Simulation summary

methylated amorphous SiO2 with 2.8 Si-CH3/nm² and 1.4 OH/nm² (model of SiOCH), bis(1-dimethylamino-2-propoxo)copper adsorbed on a full inhibitor layer of (dimethylamino)trimethylsilane (bound by SiMe3(NMe2) + H* → SiC3H9* + C2H7N; 0.7 per nm²), surface cell area 1.45 nm² by ωB97M-V//r²SCAN+rVV10 (remark: not checked against measurements; one patch of a glass that a learned potential made; the slab may have a lower form) => molecular E_ads, negative for exothermic adsorption -1.00 eV
clean Cu(111) surface, tricarbonyl(trimethylenemethane)ruthenium adsorbed on a full inhibitor layer of p-toluidine (bound by toluidine → C7H8N* + ½ H2; 4.0 per nm²), surface cell area 1.48 nm² by rev-vdW-DF2//r²SCAN+rVV10 (remark: not checked against measurements) => molecular E_ads, negative for exothermic adsorption -0.36 eV
clean TiN(100) surface, HfCl4 adsorbed on a full inhibitor layer of acetic acid (bound by AcOH → C2H3O2* + ½ H2; 5.6 per nm²), less one molecule per cell,, surface cell area 1.78 nm² by optB88-vdW//r²SCAN+rVV10 (remark: not checked against measurements) => molecular E_ads, negative for exothermic adsorption -2.05 eV
amorphous HfO2 with 6.7×10¹⁴ OH/cm², trichloro(cyclopentadienyl)hafnium adsorbed on a full inhibitor layer of aniline (bound by aniline + OH* → C6H6N* + H2O; 4.2 per nm²), surface cell area 1.19 nm² by optB88-vdW//r²SCAN+rVV10 (remark: not checked against measurements; one patch of a glass that a learned potential made) => molecular E_ads, negative for exothermic adsorption -0.75 eV